Simulation summary

When a W atom (in F5W; bonded to 5 F, and to P of the surface) of the adsorbed product of the step WF6 → WF5* + F* on InP(110) (clean surface) (0.68 nm⁻² coverage) is calculated with r2SCAN ΔSCF on r2SCAN+rVV10 geometries (remark: its lab check passed, but had no case like this; its calibration, in a metal, may not carry over; the product may have lower forms; less sure, as electrons probably drifted into a level that the hole pulls down; less sure for a transition metal in a compound), the W 4f7/2 binding energy (referenced to the vacuum level of the adsorbate-free surface, calibrated to one measured line) is 40.30 eV.
When a surface W atom (bonded to 10 W, and to N and Sn of the adsorbate; 0.2 Å above the adsorbate-free surface's top heavy atom; one of 2 alike) beside intact adsorbed Sn(NMe2)4 on bare W(110) (coverage 0.88 per nm²) is calculated with PBEsol ΔSCF on r2SCAN+rVV10 geometries (remark: its lab check passed, but had no case like this; at best metastable, as a reacted form is lower), the W 4f7/2 core-level binding energy (CLBE, Fermi-level reference, aligned to one measured peak) is 31.35 eV and the tungsten 4f7/2 core-electron binding energy shift (ΔCEBE) from the same level in the substrate is -0.04 eV.